Calculated properties

Task: estimate the rev-vdW-DF2 result for SiMe3(NHSiMe3) adsorbed on bare Ir(111) (coverage 0.98 per nm², intact) (remark: the same calculation in r2SCAN+rVV10 missed its lab check; at best metastable, as a reacted form is lower in r2SCAN+rVV10).
Answer: E$_{ads}$ (negative for stable adsorption) -0.77 eV

Task: estimate the HSE06 result for Pb on Bi's site in Aurivillius-phase SrBi2Ta2O9 (Cmc21) (remark: this charge state isn't settled).
Answer: r$_{min}$(Pb–O), charge state q = +1 2.11 Å, Pb dopant offset from the lattice site at q = +1 0.30 Å, r$_{min}$(Pb–O), charge state q = -1 2.37 Å and Pb dopant offset from the lattice site at q = -1 0.19 Å

Task: estimate the a collision-limit estimate on PBE0-D3(BJ) result for the gas-phase reaction TiMeCl3 → TiCl3 + Me (remark: not checked against measurements).
Answer: log10 k$_{∞}$ (s⁻¹), upper bound, 200 °C -5.5, log10 k$_{∞}$ (s⁻¹), upper bound, 300 °C -1.4 and log10 k$_{∞}$ (s⁻¹), upper bound, 400 °C 1.4

Task: estimate the DD-PBE0 on HSE06 geometries result for aluminum on the nitrogen site ($\mathrm{Al_{N}}$) in wurtzite aluminium nitride (charge -1, spin 1/2, about Cs symmetry, nucleus: Al with 3 N at 1.87 to 1.91 Å and 1 Al at 2.27 Å, 2.27 Å from the atom with the most spin, mean of 2 alike).
Answer: ²⁷Al quadrupolar coupling constant 2.65 MHz and integrated spin magnetization in the atom's Voronoi volume 0.157 electrons

Q: What does CCSD(T)//ωB97X-D3(BJ) give for the unimolecular gas-phase decomposition of SiCl$_{3}$(NH$_{2}$) to SiCl$_{3}$ + NH$_{2}$ (remark: not checked against measurements)?
A: The bond cleavage energy at 0 K is 4.71 eV.

Task: estimate the rev-vdW-DF2 result for Co(CO)$_{3}$* → Co(CO)$_{2}$* + CO* on Al/Co-terminated CoAl(110) (remark: this method puts whole depositions too far uphill).
Answer: reaction energy with each species adsorbed separately -0.70 eV

Task: estimate the LDA result for a stack of α-In2Se3 (fourfold side down), α-In2Se3 (fourfold side down) and α-In2Se3 (fourfold side up) (bottom to top) in AbBcA BcCaB CbAaC stacking (registry given bottom first, anions in caps) (remark: not checked against measurements; rough, as the gap is nearly or fully closed; the LDA lacks long-range dispersion).
Answer: per-interface interlayer cohesive energy 11.77 meV/Å²

Task: estimate the r2SCAN result for oxygen interstitial near the heterointerface of an amorphous SiO$_{2}$ film on amorphous InGaZnO$_{4}$ (within amorphous SiO$_{2}$, 1.6 Å off interface 2, attached to 2 O in charge state q = +2, to 2 Si in charge state q = -2, electron chemical potential at the VBM of a-InGaZnO$_{4}$, O$_{2}$ molecules as reference) (remark: one site in one model; not converged with the cell's size; not checked against measurements).
Answer: formation energy of the 0 charge state 1.26 eV

Q: What does PBEsol (partly with r²SCAN force constants) + T-matrix and Boltzmann transport give for Sb on B's site in zinc-blende BP (F-43m) (charge +2, no free-carrier scattering, 1e20 defects/cm³, 300 K, relaxation-time approximation) (remark: the same calculation in r2SCAN missed its lab check on dopants that give free carriers; from a small supercell, whose images affect the defect strongly)?
A: The phonon frequency at 50% cumulative lattice thermal conductivity is 5.9 THz and the phonon mean-free-path threshold below which 50% of heat conduction occurs is 95 nm.

Q: What does HSE06 give for boron replacing magnesium ($\mathrm{B_{Mg}}$) in rock-salt magnesium monoxide (charge 0, spin 1/2, about C3v symmetry, nucleus: B with 3 O at 1.53 Å and 3 Mg at 2.53 Å, part of the defect and with the most spin) (remark: in a test radical the isotropic part was over 25% off the all-electron value)?
A: The isotropic component of the boron-11 hyperfine interaction is 671 MHz and the axial part b of the boron-11 hyperfine tensor (where A∥ = a + 2b) is 38.1 MHz.

Q: What does r²SCAN+rVV10 give for the reaction SiH2* → SiH* + H* (decomposition of an adsorbed fragment; the group's H moves to a surface Si atom that is bonded to its site) bridging neighbouring atoms of two dimers in one row (Si and Si) on otherwise clean Si(001)-(2×1) with one subsurface Ge atom directly below the reaction site (slab model with a 2.36 nm² lateral cell) (remark: this method missed its lab check on barriers; a state with two lone dangling bonds may have a lower, spin-polarized form)?
A: The E$_{act}$ is 1.01 eV and the backward reaction barrier is 0.72 eV.

Task: estimate the LAK on r²SCAN geometries result for an O atom (bonded to 2 In and 2 Zn; 3.48 Å from the defect) at interstitial H (charge -1; as a hydroxyl; nearest metals In at 2.7 Å, In at 2.7 Å, In at 2.9 Å, In at 3.1 Å and Zn at 3.1 Å) in amorphous InZnO_x (In/Zn = 1/1) (remark: such values missed their lab check; a learned potential made the glass; it may ionize in a larger cell; metals trap two of the electrons, and in HSE06 such forms are almost never as stable as charge +1; includes a lasting rearrangement of the glass).
Answer: ¹⁷O quadrupole coupling constant (C_Q) -3.20 MHz

Task: estimate the rev-vdW-DF2//r²SCAN+rVV10 result for the reaction Al(hfac)2* + F* + Hhfac(g) → Al(hfac)3* + HF(g) at a top Al atom (originally bonded to 2 O and 2 F) on amorphous Al$_{2}$O$_{3}$ with 7.2 F/nm² (periodic surface cell, 1.11 nm² in area) (remark: not checked against measurements; a state may be metastable; crowded by its periodic images; one patch of a glass that a learned potential made; the surface is metastable, as it has a lower form).
Answer: reaction energy of ligand uptake 0.89 eV

Task: estimate the rev-vdW-DF2 result for F adatom overlayer on Co(0001) (slab area 0.85 × 10⁻¹⁴ cm² per cell) (remark: not checked against measurements; at best metastable in rev-vdW-DF2; may be far too high, as forms that rebuild the surface were set aside).
Answer: average formation energy per adsorbed species at 21.2 per square nanometre, relative to F$_{2}$ in the gas phase -1.65 eV

Q: What does PBEsol (partly with r²SCAN force constants) + T-matrix and Boltzmann transport give for Mg on B's site in cubic BAs (F-43m) (charge -1, no free-carrier scattering) (remark: the same calculation in r2SCAN missed its lab check on dopants that give free carriers)?
A: The n$_{defect}$ for a 10% reduction in κ$_{L}$ at 300 K is 4.6e+17 cm^-3 and the n$_{defect}$ for a 50% reduction in κ$_{L}$ at 300 K is 5.1e+18 cm^-3.

Task: estimate the detailed balance with unit sticking on RPBE//rev-vdW-DF2 result for Si-terminated TaSi$_{2}$(10-12) with an adsorbed Br atom (remark: the same calculation in rev-vdW-DF2 missed its lab check on binding energies).
Answer: desorption rate constant at 200 °C, log10(k/s⁻¹) -13.3, desorption rate constant at 300 °C, log10(k/s⁻¹) -8.5 and desorption rate constant at 400 °C, log10(k/s⁻¹) -5.2

Task: estimate the rev-vdW-DF2 result for the reaction Ru(Me-amd)2(CO)2* → Ru(Me-amd)(CO)2* + Me-amd* on Ru/Si-terminated CsCl-type RuSi(110) (Me-amd: N,N'-dimethylacetamidinate) (remark: this method puts whole depositions too far uphill).
Answer: reaction energy with each species adsorbed separately -2.96 eV

Task: estimate the rev-vdW-DF2 result for Ni(iPr-dad)2 adsorbed on Si-terminated NiSi2(111) (iPr-dad: 1,4-diisopropyl-1,4-diazabutadiene) (remark: this method missed its lab check).
Answer: adsorption energy (negative values indicate binding) -1.28 eV and formation energy (reference phases: Ni(s), CH$_{4}$(g), NH$_{3}$(g), H$_{2}$(g)) 14.47 eV

Task: estimate the r²SCAN with HSE06 band edges result for palladium replacing copper ($\mathrm{Pd_{Cu}}$) in cuprite red copper oxide.
Answer: zero-phonon line for electron capture in charge state +1 1.31 eV, relaxation energy E$_{rel}$ (electron capture, initial charge +1) 0.04 eV and full width at half maximum of the emission band at 300 K for electron capture at charge +1 0.10 eV

Q: What does r2SCAN give for dissolved La in WSi2 (I4/mmm) (rich limits set by the pure elements or spontaneous vacancies, ignoring other compounds) (remark: this method missed its lab check; may not be converged with the cell's size; this route is in doubt)?
A: The activation energy for Si-vacancy-mediated diffusion at equilibrium under W-rich conditions, referenced to the most stable site is 1.07 eV and the equilibrium activation energy Q for diffusion via Si vacancies in the Si-rich limit, measured from its lowest-energy site is 1.73 eV.

Q: What does binary-encounter-Bethe (BEB) theory on Hartree-Fock orbitals with an ωB97M-V threshold give for gaseous Hf(SiMe3)Cl3 (name: trichloro(trimethylsilyl)hafnium) (remark: not checked against measurements; Hartree-Fock's electronic state may differ from DFT's)?
A: The total ionisation cross section σ$_{ion}$ for 10 eV electrons is 0.295 Å², the total ionisation cross section σ$_{ion}$ for 12 eV electrons is 0.762 Å², the total ionisation cross section σ$_{ion}$ for 15 eV electrons is 2.85 Å², the total ionisation cross section σ$_{ion}$ for 20 eV electrons is 9.04 Å², the total ionisation cross section σ$_{ion}$ for 30 eV electrons is 17.1 Å² and the total ionisation cross section σ$_{ion}$ for 50 eV electrons is 23.4 Å².

Q: What does r2SCAN give for interstitial N in 4H-SiC (P63mc) (4H polytype, charge +1, on the C site with 4 Si at 1.88 to 1.90 Å)?
A: The mean QTAIM charge q(C) of 2 atoms 3.0 Å from the centre of the defect is -2.73 e, the mean QTAIM charge q(Si) of 2 atoms 3.0 Å from the centre of the defect is 2.73 e, the mean QTAIM charge q(C) of 3 atoms 3.1 Å from the centre of the defect is -2.71 e and the mean QTAIM charge q(C) of 2 atoms 3.7 Å from the centre of the defect is -2.71 e.

Q: What does PBEsol on rescaled r²SCAN geometries (VASP) give for Au-site Si at the (111) ISF in gold (Fm-3m) (remark: not checked against measurements; a lower structure may be missing)?
A: The segregation energy at the site closest to the fault plane (negative = bound) is -0.047 eV.

Task: estimate the r2SCAN result for the Σ11 (110) twist grain boundary in bcc Mo.
Answer: minimum Mo-Mo internuclear distance 2.58 Å

Q: What does r²SCAN+rVV10 give for atomic O adsorbed on Ru(0001), with a quarter layer of O in hcp hollows (2×2) (coverage 0.99 per nm²) (remark: a bond of the surface opens)?
A: The shortest O(adsorbate)-Ru(surface) bond length is 1.97 Å.

Task: estimate the LDA on r²SCAN+rVV10 geometries result for a zero-bias MIM junction of FE Hf$_{0.5}$Zr$_{0.5}$O$_{2}$(001) (Pca2_1) with Mo(110) on both sides (8 cation planes thick, ordered alloy, bcc Mo strained to fit the film, abrupt single-domain model, polarization counted from cubic fluorite, with Ti in place of all the outermost cations at its top interface, polarized toward the top interface) (remark: not checked against measurements).
Answer: electric field in the film perpendicular to the interfaces (positive in the polarisation direction) 1.3 MV/cm

Q: What does ωB97M-V//ωB97X-D3(BJ) give for the gas-phase formation of F⁻ and CHF$_{2}$CHF from the loosely held adduct CHF$_{2}$CHF$_{2}$⁻ (parent molecule: 1,1,2,2-tetrafluoroethane) (remark: not checked against measurements; the ion is at best metastable)?
A: The D(0 K) is 1.24 eV.

Q: What does DD-r²SCAN give for an oxygen vacancy defect ($\mathrm{Vac_{O}}$) in ordered Hf$_{0.5}$Zr$_{0.5}$O$_{2}$ (Pc) (O site, CN = 2 Hf + 2 Zr, ⟨d⟩ = 2.19 Å, M = 1 μB (q = -1) and 0 μB (q = -2)) (remark: such values missed their lab check)?
A: The Franck–Condon relaxation energy in charge state -1 after a vertical transition from charge state -2 is 0.78 eV, the Huang-Rhys parameter for charge state -1, from the relaxed geometry of charge state -2 is 19, the effective mode energy in charge state -1, one-dimensional -1/-2 configuration coordinate is 32 meV, the Franck–Condon relaxation energy in charge state -2 after a vertical transition from charge state -1 is 0.71 eV, the Huang-Rhys parameter for charge state -2, from the relaxed geometry of charge state -1 is 17 and the effective mode energy in charge state -2, one-dimensional -1/-2 configuration coordinate is 32 meV.

Q: What does scalar-relativistic CCSD(T) give for an isolated system of one neutral calcium atom and one neutral niobium atom (lowest state found, E(AB) − E(A) − E(B)) (remark: not checked against measurements)?
A: The interatomic potential at 0.9 Å is 196.8 eV, the interatomic potential at 1 Å is 126.5 eV, the interatomic potential at 1.1 Å is 82.80 eV, the interatomic potential at 1.2 Å is 54.77 eV, the interatomic potential at 1.3 Å is 36.40 eV and the interatomic potential at 1.4 Å is 24.01 eV.

Q: What does RPBE on rescaled r²SCAN geometries give for a free-standing (010) nanofilm (thickness 0.72 nm) of platinum monosilicide (Pnma) (thickness 4 ML, temperature 300 K, current direction [001]) (remark: not checked against measurements)?
A: The width-normalized ballistic conductance at ΔE$_{F}$ = -0.2 eV is 3.35 G₀/nm, the width-normalized ballistic conductance at ΔE$_{F}$ = -0.1 eV is 3.49 G₀/nm, the width-normalized ballistic conductance at ΔE$_{F}$ = +0.1 eV is 3.53 G₀/nm and the width-normalized ballistic conductance at ΔE$_{F}$ = +0.2 eV is 3.35 G₀/nm.

Q: What does rev-vdW-DF2 give for a layer of adsorbed C$_{6}$H$_{6}$ on Si/Ti-terminated C54-phase TiSi$_{2}$(131) (lattice parameters a < b < c) (slab area 1.11 × 10⁻¹⁴ cm² per cell) (remark: not checked against measurements; a forced packing, past saturation)?
A: The average adsorption energy per adsorbate at a coverage of 3.6 nm⁻² (negative if bound) is -0.49 eV.

Q: What does r²SCAN on r²SCAN+rVV10 geometries give for 2H-WSe2 (P63/mmc) with Nb on 4.17% of the W sites (6.7×10²⁰ cm⁻³) (bulk layered crystal, periodic array of neutral dopants, at the undoped r2SCAN+rVV10 lattice) (remark: not checked against measurements)?
A: The Δ(E$_{V}$ − E$_{F}$) due to SOC for the undoped host with rigid bands at the same hole concentration p is -0.056 eV.